DFT results

Q: What does r2SCAN give for the (001) surface of Mn4Co5Ga (P4/mmm) (ending in Ga over Co)?
A: The E_vac − EF is 3.9 eV.

Q: What does r2SCAN give for a (1 1 0)-oriented surface of Sc5ZrZn4 (No. 123) (outermost layer Sc5ZrZn4, subsurface Sc5ZrZn4)?
A: The E_vac − EF is 3.7 eV.

Q: What does r2SCAN give for a (1 0 0)-oriented surface of Ni5InP (No. 123) (outermost layer Ni2In, subsurface Ni3P)?
A: The E_vac − EF is 4.3 eV.

Q: What does r2SCAN give for a (1 1 0)-oriented surface of Mo3Co2N (No. 213) (outermost layer 2 Co (out of Co2N), subsurface 2 Co)?
A: The E_vac − EF is 4.4 eV.

Task: estimate the r2SCAN result for a (0001)-oriented surface of TiCrAs2 (No. 164) (outermost layer half a plane of Cr, subsurface As).
Answer: E_vac − EF 3.7 eV

Task: estimate the r2SCAN result for the (210) surface of pyrite-type GeN2 (Pa-3) (ending in half a plane of N over half a plane of Ge, half a plane of N and N).
Answer: E_vac − EF 5.0 eV

Q: What does r2SCAN give for the (011) surface of Ni2GeSi (Pmc21) (ending in half a plane of Ge over Si)?
A: The E_vac − EF is 4.8 eV.

Q: What does r2SCAN give for a (0 0 1)-oriented surface of Mn11Pd21 (No. 123) (outermost layer Mn5Pd3, subsurface 4 Pd)?
A: The E_vac − EF is 4.3 eV.